DFT results

cubic ZrTc2Sb (space group Fm-3m, No. 225) / r²SCAN / theoretical density: 9.97 g cm⁻³ / decomposition energy ΔEd (compound minus competing phases): 68 meV per atom / crystal binding energy relative to isolated atoms: 5.52 eV/atom / N(EF): 0.69 per eV per atom
hexagonal TbMgRh (space group P-62m, No. 189) / r²SCAN / ΔHf: -0.68 eV/atom
Na2TiCl6 (space group P-31m) / r2SCAN+rVV10, averaged at 300 K / average effective mass of holes: 2.88 m0
cubic RbMgBO3 (space group P2_13, No. 198) / r²SCAN / energy gain upon hole self-trapping: 1.04 eV / depth of the in-gap state of the self-trapped hole: 2.82 eV
tetragonal V5Sb4 (space group I4/m, No. 87) / r²SCAN / mean atomic volume: 20.5 Å^3/atom
Hf2N2Po (space group Immm) / r2SCAN+rVV10 / magnetic moment per atom: 0.00 μ_B/atom
rhombohedral BSe (space group R3m, No. 160) / r2SCAN+D4 / theoretical density: 4.56 g cm⁻³
(100) tetragonal KNa2CuO2 surface (space group I4mm, No. 107) / r2SCAN+rVV10 / specific surface energy: 0.59 J m-2